DFT results

| Crystal | Symmetry | System | Functional | Remark | Result |
|---|---|---|---|---|---|
| amorphous In-Ga-Zn-O (In:Ga:Zn = 10:1:1) | - | O atom (bonded to 4 In; 2.83 Å from the defect) at interstitial H (charge +1; as a hydroxyl; nearest metals In at 2.7 Å, In at 2.7 Å, In at 2.9 Å, Zn at 3.1 Å and In at 3.1 Å) | DFT (r2SCAN) | not checked against measurements; a learned potential made the glass; without the cell's charged background, about 0.2 eV higher per unit of positive charge; with the core hole its sign may differ | initial-state ΔBE(O 1s) vs. the O mean in the defect-free film 0.33 eV; ΔEB(O 1s, initial state) with respect to the same site in the defect-free cell 0.09 eV |
| Zn_6/NH-TiN(111) (full NH layer on the next N sites) | - | lowest total energy among the structures sampled, no cluster-surface reaction | r2SCAN+rVV10 | this method missed its lab check; an idealized termination | binding energy per atom relative to isolated adatoms (positive = bound) 0.42 eV; detachment energy of one atom to an isolated adatom 0.37 eV; E_form per atom (vs. bulk metal) 1.05 eV; binding energy per atom relative to free atoms (positive = bound) 0.63 eV |
| an O vacancy with added F near the interface of monoclinic HfO2(001) on amorphous SiO2 | - | 0.6 Å into the amorphous SiO2 from interface 1 | hybrid DFT (HSE06) | one site in one model; includes a wider rearrangement of the stack; its depth differs with its charge; this method missed its lab check | ε(+1/-1) − E_VBM (monoclinic HfO2) 5.01 eV |
| amorphous In-Zn oxide (In:Zn = 2:1) | - | Zn atom (bonded to 5 O; 3.45 Å from the defect) at interstitial H (charge -1; as a hydroxyl; nearest metals In at 2.4 Å, In at 2.5 Å, In at 2.6 Å, Zn at 2.6 Å and In at 2.9 Å) | HSE06 on r2SCAN geometries | such values missed their lab check; a learned potential made the glass; the structure isn't a minimum in HSE06; it may ionize in a larger cell; metals trap two of the electrons, and in HSE06 such forms are almost never as stable as charge +1; includes a lasting rearrangement of the glass; the sign means little, as η is near 1 | nuclear quadrupole coupling constant C_Q of ⁶⁷Zn -9.7 MHz |
| Si vacancy with added 2 H near the interface of nitrided SiO2 on 4H-SiC(11-20) | - | 2.2 Å from interface 1, 4H-SiC side | hybrid DFT (HSE06) | one site in one model; a nearby site is lower; a lower state of another sort isn't counted; not checked against measurements | binding energy (positive if bound) relative to 2 free H atoms (Fermi level at the CBM of 4H-SiC) 8.43 eV |
| wurtzite zinc oxide | P63mc | Ag_{Zn}-Si_{Zn} associate, charge +2, spin 1/2, about C1 symmetry, nucleus: Zn with 4 O at 1.94 to 2.13 Å, 3.39 Å from the atom with the most spin | PBEsol on HSE06 geometries | the isotropic part lacks core polarization | isotropic hyperfine coupling constant of ⁶⁷Zn -6.09 MHz; Zn-67 anisotropic HFCC A_dip (A∥ = A_iso + 2A_dip) -1.37 MHz |
| hexagonal germanium dioxide | - | Hf_{Ge}-V_{Ge} associate, charge -1, spin 1/2, about C1 symmetry, nucleus: Hf with 6 O at 1.97 to 2.57 Å, part of the defect, 2.57 Å from the atom with the most spin | hybrid DFT (HSE06) | - | Voronoi atomic spin population ρ -0.003 electrons; Nd↑ − Nd↓ in the atom's PAW sphere -0.002 electrons |
| alpha-quartz SiO2 | P3221 | N on O's site next to interstitial Na, charge +1, spin 1/2, about C1 symmetry, nucleus: Na with 5 O at 2.16 to 2.53 Å and 1 N at 2.43 Å, part of the defect, 2.43 Å from the atom with the most spin | hybrid DFT (HSE06) | - | ²³Na NQCC -4.98 MHz; asymmetry parameter η 0.65; Voronoi atomic spin population ρ -0.001 electrons; site-projected net spin of s character (PAW sphere) -0.001 electrons |
| the first transition state in the aqueous cleavage of the Si-N bond of Si(NH2)2(OH)-NHSiH3 (a cluster model of silicon nitride) by water | - | 4 further explicit waters, in pure water, associative path; at this point: Si-O forms | B3LYP-D4/C-PCM | - | Si–N distance to the leaving group 1.728 angstrom; absolute value of the imaginary frequency 102 1/cm; length of the forming Si–O bond 2.343 angstrom; forming bond–leaving group bond angle 81 deg |
| amorphous In-Zn oxide (In:Zn = 1:5) | - | O atom (bonded to 1 In and 3 Zn; 2.85 Å from the defect) at an O vacancy holding two H (charge 0; as two H on metals; the missing O was bonded to 4 Zn; nearest metals Zn at 1.9 Å, Zn at 1.9 Å, Zn at 2.3 Å, Zn at 2.4 Å and Zn at 3.1 Å) | HSE06 on r2SCAN geometries | such values missed their lab check; a learned potential made the glass | oxygen-17 quadrupolar coupling C_Q 3.15 MHz |
| initially bare α-Al2O3(0001), then modified (O replaced by 2 F: 2.9 per nm²) | - | recoil ejection of F from the surface, kick along the outward normal to the F atom, which has 2 F-Al bonds to the surface and lies 0.32 Å below the highest atom, 1.37 nm² cell at 0 K, one trajectory after a recoil of 10.07 eV | r2SCAN molecular dynamics | the fragment may still share charge with the slab where its flight was stopped | restoring force on F at 5.44 fs 3.67 eV/Å; restoring force on F at 11.45 fs 3.64 eV/Å; restoring force on F at 17.13 fs 2.91 eV/Å; restoring force on F at 24.88 fs 2.05 eV/Å; restoring force on F at 33.71 fs 1.36 eV/Å; restoring force on F at 41.86 fs 0.95 eV/Å |
| Zr on Ru's site in amorphous Ru50Ti50 | - | mean over sites | RPBE on r2SCAN geometries | not checked against measurements; a learned potential made the glass; only 2 sites gave a value; sites were chosen for an easy hop of the host's atom | binding energy of the solute–V_Ru pair at neighbouring sites (positive = bound) -0.12 eV |
| breakdown of Ru(CO)4* into Ru(CO)3* and CO* on an Ru(0001) surface carrying a preadsorbed O layer of 5.9 atoms per nm² | - | 1.02 nm² of surface per periodic cell | r2SCAN+rVV10//rev-vdW-DF2 | the same calculation in rev-vdW-DF2 missed its lab check on clean surfaces' barriers; the layer rearranges into a higher form than its reference, and a lower one may exist | activation energy (Ea) relative to the adsorbed reactant state 0.20 eV; saddle-point energy with respect to the gaseous reactant -3.35 eV |
| In2O3 in the amorphous state | - | In atom (bonded to 6 O; 3.88 Å from the defect) at an O vacancy holding one H (charge +1; as H on metal; the missing O was bonded to 4 In; nearest metals In at 2.0 Å, In at 2.1 Å, In at 2.2 Å, In at 2.9 Å and In at 3.5 Å) | HSE06 on r2SCAN geometries | such values missed their lab check, which had only other elements; a learned potential made the glass | ¹¹⁵In quadrupolar coupling constant C_Q -198 MHz |
| dissociation of adsorbed SiH2Cl2 into SiHCl2* and H* on Si-terminated CoSi2(111) bearing 1.3 ⁱPr-amd per nm² | - | 1.49 nm² cell, iPr-amd: N,N'-diisopropylacetamidinate | rev-vdW-DF2 | this method missed its lab check on clean surfaces' barriers | activation energy (Ea) relative to the adsorbed reactant state 0.78 eV; reverse reaction barrier with respect to separately adsorbed products 1.91 eV; saddle-point energy with respect to the gaseous reactant 0.42 eV |
| wurtzite-type AlN with magnesium substituted on 25% and tungsten on 8.33% of the cation sites | - | unstressed, one Al32Mg12W4N48 SQS, uniform polarity inversion across the flat-layer hexagonal state | HSE06 on r2SCAN+rVV10 geometries | an electronic state is unsure; a structure has almost no gap, so the k-mesh may be too coarse | calculated band gap Eg (at the transition state) 0.40 eV |
| protonolysis reaction Al(C2H5)3 + CH3C(O)OH → Al(CH3C(O)O)(C2H5)2 + C2H6 in the gas phase | - | - | ωB97X-D3(BJ) | - | new Al–O bond length in the first product 1.92 angstrom; Al–O Mayer bond order in the first product (new bond) 1.22; Hirshfeld partial charge on the Al atom of the first product 0.54 e; H-C distance (new bond, second product) 1.10 angstrom; Mayer bond order (MBO) of the newly formed H–C bond in the second product 0.98 |
| wurtzite aluminum nitride | - | Pt_{Al} defect, charge -1, spin 1, about Cs symmetry, nucleus: N with 3 Al at 1.82 to 1.85 Å and 1 Pt at 2.17 Å, 2.17 Å from the atom with the most spin, mean of 2 alike | hybrid DFT (HSE06) | - | isotropic ¹⁴N hfcc 8.86 MHz; ¹⁴N dipolar HFCC A_dip (A∥ = A_iso + 2A_dip) 3.83 MHz; ¹⁴N nuclear quadrupole coupling constant 2.10 MHz; asymmetry parameter η 0.23; Voronoi atomic spin population ρ 0.171 electrons; site-projected net spin of s character (PAW sphere) 0.008 electrons |
| SrF2 (111) | - | reaction SrI* + F* → Sr vacancy + SrFI(g) at a top Sr atom (originally bonded to 7 F), simulation cell with a 1.29 nm² cross-section parallel to the surface | r2SCAN+rVV10 | not checked against measurements | etch product desorption energy 6.58 eV |
| monoclinic zirconia | P21/c | Cl_{O}-Si_{Zr} associate, charge 0, spin 1/2, on the O site with 3 Zr at a mean 2.09 Å, about C1 symmetry, nucleus: Zr with 7 O at 2.05 to 2.32 Å, 5.65 Å from the atom with the most spin | PBEsol on HSE06 geometries | this charge is never the stable one | Voronoi atomic spin population ρ 0.012 electrons |
| β-Si3N4 | P63/m | Ge on Si's site next to Hf on Si's site, charge -1, spin 1/2, about C1 symmetry, nucleus: Si with 4 N at 1.68 to 1.78 Å, 2.89 Å from the atom with the most spin, the lower in isotropic coupling's size of 2 such | PBEsol on HSE06 geometries | this charge is never the stable one; the isotropic part lacks core polarization | isotropic part of the ²⁹Si hyperfine tensor -4.76 MHz; anisotropic part b of the silicon-29 hyperfine interaction (where A∥ = a + 2b) -6.87 MHz |
| zinc-blende GaAs | F-43m | Mn on Ga's site, charge 0, spin 2, about C3v symmetry, nucleus: As with 4 Ga at 2.45 to 2.46 Å, 6.2 Å from the atom with the most spin, mean of 3 alike | r2SCAN on HSE06 geometries | - | quadrupole coupling constant e²qQ/h of ⁷⁵As 6.15 MHz; Voronoi atomic spin population ρ -0.020 electrons |
| near-interface O vacancy in HfO2/GaN(0001) | - | interface 2 between GaN (N face, (000-1)) and amorphous HfO2, 1.9 Å into the HfO2, 2 Hf nearest neighbours | hybrid DFT (HSE06) | one site in one model; one charge is only metastable; this method missed its lab check | E(0/-1) − EV, with EV of amorphous HfO2 4.24 eV; trap depth below the conduction band of amorphous HfO2, 0/-1 transition 1.32 eV |
| TiSi | Pnma | free-standing 1.75 nm thick (001) film, 28 atomic layers, both faces Si/Ti-terminated and cut 1.13 Å above the next Si/Ti layer | PBEsol on rescaled r2SCAN geometries | - | g(EF), electronic density of states per atom at the Fermi level 0.594 states/(eV atom) |
| the aqueous cleavage of the Ti-O bond of Ti(OH)3-OTi(OH)3 (a cluster model of TiO2) by water | - | 3 further explicit waters, in pure water, hydrolysis | ωB97M-V/C-PCM//B3LYP-D4 | this method missed its lab check; includes the metal's uptake of water; the metal may hold too few waters; forms with a further bridge, which can be much lower, were left out | Gibbs energy change ΔG for forming the prereaction complex from the separated reactants at 25 °C -14.8 kJ mol⁻¹; relative free energy of the product complex (PC) at 25 °C, with the sum of the isolated reactants set to zero 32.5 kJ mol⁻¹ |
| the reaction H2* → 2 H* on Rh(111) precovered with 7.9 NH per nm² | - | 1.01 nm² cell | RPBE//rev-vdW-DF2 | the layer rearranges into a higher form than its reference, and a lower one may exist | activation energy (Ea) relative to the adsorbed reactant state 0.67 eV; reverse reaction barrier with respect to separately adsorbed products 0.32 eV; saddle-point energy with respect to the gaseous reactant 0.69 eV |
| single Pt atom adsorbed on monolayer 1T-PtSe2 | - | - | r2SCAN+rVV10 | this method missed its lab check on barriers | Ea for hopping along the fast-diffusion direction 0.091 eV |
| an O vacancy holding one H in amorphous In-La oxide (In:La = 5:1) | - | mean over sites | hybrid DFT (HSE06) | a learned potential made the glass; not checked against measurements | reaction energy per H atom for vacancy filling by H2 gas (negative if favourable), vacancy charge 0 empty and +1 filled, EF at the conduction band minimum -0.26 eV; reaction energy per H atom for vacancy filling by H2 gas (negative if favourable), vacancy charge +2 empty and +1 filled, EF at the conduction band minimum -0.19 eV |
| monoclinic hafnium oxide | P21/c | S_{O}-Ta_{Hf} associate, lowest-energy configuration for each charge state | DD-r2SCAN | the supercell may bias an open shell's anisotropy; not checked against measurements | lowest principal value of the defect elastic dipole, q = -1, Fermi energy at the valence-band maximum (expansion positive) -1.7 eV; intermediate principal value of the elastic dipole tensor (positive = expansive) for charge state -1, Fermi level at the VBM 9.3 eV; largest eigenvalue of the defect force-dipole tensor at charge -1, with the Fermi level at the valence band edge (positive when the defect expands the lattice) 21.7 eV |
| B diffusion from a deeper to a shallower site at Al/Ru-terminated RuAl(110) | - | 1.3 at./nm² of B, subsurface-to-surface migration between the most stable sites, starting depth up to 2.15 Å | rev-vdW-DF2 | not checked against measurements | overall activation energy (no ZPE) 0.32 eV; change in the energy barrier on including zero-point energy -0.03 eV; pre-exponential factor at 300 °C 8.5e+12 s⁻¹ |
| β-gallium oxide | - | In_{Ga}-V_{Ga} associate, charge -1, spin 1, on the Ga site with 4 O at a mean 1.84 Å and the Ga site with 6 O at a mean 2.00 Å, about Cs symmetry, nucleus: Ga with 6 O at 1.92 to 2.10 Å, 8.52 Å from the atom with the most spin, mean of 2 alike | r2SCAN on HSE06 geometries | - | ⁶⁹Ga quadrupolar coupling constant CQ 11.8 MHz; Voronoi atomic spin population ρ -0.007 electrons |
| amorphous In-Ga-Zn-O (In:Ga:Zn = 1:4:1) | - | Ga atom (bonded to 5 O; 3.70 Å from the defect) at an O vacancy with one H 3.1 Å away (charge -1; as H on metal; the missing O was bonded to 3 Ga; the metals nearest to the vacant site are Ga at 1.6 Å, Ga at 2.3 Å, Ga at 2.6 Å, Ga at 3.0 Å and Zn at 3.2 Å) | HSE06 on r2SCAN geometries | such values missed their lab check; a learned potential made the glass; it may ionize in a larger cell; metals trap two of the electrons, and in HSE06 such forms are almost never as stable as charge +1; includes a lasting rearrangement of the glass | ⁷¹Ga quadrupolar coupling constant C_Q 14.5 MHz |